DFT results

GGA-PBEsol run on Ag4TeS7 [P1], +2.4% biaxial strain in the (001) plane finished: lowest optical-branch frequency at the BZ center (negative for an imaginary mode) = 28.17 cm-1
SevenNet-l3i5 (machine-learned potential) run on MgCrTeO6 [P312] finished: lowest optical-branch frequency at the BZ center (negative for an imaginary mode) = 93.60 cm-1
SG4 run on Ru2GaAl [P4/mmm] finished: lowest optical-branch frequency at the BZ center (negative for an imaginary mode) = 149.3 cm-1
HSE run on Na2PbGeSe4 [Cm], +2.25% biaxial strain in the (010) plane finished: lowest optical-branch frequency at the BZ center (negative for an imaginary mode) = 29.28 cm-1
r²SCAN run on cubic CaSiO3 perovskite [Pm-3m], +4.5% biaxial strain in the (110) plane finished: lowest optical-branch frequency at the BZ center (negative for an imaginary mode) = 129.5 cm-1, ⟨ε_∞⟩ = 3.609, orientationally averaged refractive index in the long-wavelength limit = 1.900 [experiment: unstrained CaSiO3 (amorphous): refractive index = 1.628 (at 589 nm)]
r²SCAN run on orthorhombic Ce2Ru2Zn intermetallic [Immm, no. 71], at the lattice parameters of La2Ru2Zn finished: lowest optical-branch frequency at the BZ center (negative for an imaginary mode) = -62.49 cm-1
MACE-MPA-0 (machine-learned potential) run on tetragonal magnesium yttrium lutetium oxide (MgYLu2O) [P4/mmm, no. 123] finished: lowest optical-branch frequency at the BZ center (negative for an imaginary mode) = 81.35 cm-1
GGA-PBEsol run on trigonal Pb2Se2SnTe [P-3m1, no. 164], +3% equibiaxial strain in (10-10) finished: lowest optical-branch frequency at the BZ center (negative for an imaginary mode) = -35.87 cm-1
PET-MAD-S 1.6 (machine-learned potential) run on Hg2SeTe [R3m], on the lattice of Cd2SeTe finished: lowest optical-branch frequency at the BZ center (negative for an imaginary mode) = 13.06 cm-1
MACE-MPA-0+D3(BJ) (machine-learned potential) run on rhombohedral potassium magnesium antimonide (KMg4Sb3) [R-3m, no. 166], (0001)-plane biaxial strain: +3%, cell clamped out of plane finished: lowest optical-branch frequency at the BZ center (negative for an imaginary mode) = 45.73 cm-1
HSE run on rhombohedral cadmium zinc oxide (CdZn4O5) [R3m, no. 160], (0001)-plane biaxial strain: +3%, cell clamped out of plane finished: lowest optical-branch frequency at the BZ center (negative for an imaginary mode) = 48.40 cm-1
GGA-PBEsol run on triclinic Br3ClKOV [P1, no. 1] finished: lowest optical-branch frequency at the BZ center (negative for an imaginary mode) = 53.98 cm-1
r²SCAN run on TiTaSi3C5 [P3m1] finished: lowest optical-branch frequency at the BZ center (negative for an imaginary mode) = 64.54 cm-1
GGA-PBEsol run on cubic aluminum indium selenide (Al3InSe4) [Pm-3m, no. 221], +1.6% axial strain along [110] at fixed cross-section finished: lowest optical-branch frequency at the BZ center (negative for an imaginary mode) = 54.06 cm-1
MACE-MPA-0 (machine-learned potential) run on KY2NbO6 [C2/m], on the lattice of KLa2NbO6 finished: lowest optical-branch frequency at the BZ center (negative for an imaginary mode) = -53.08 cm-1
PET-OMAD-S (machine-learned potential) run on orthorhombic magnesium mercury zinc sulfide (MgHgZnS3) [Imm2, no. 44] finished: lowest optical-branch frequency at the BZ center (negative for an imaginary mode) = 35.97 cm-1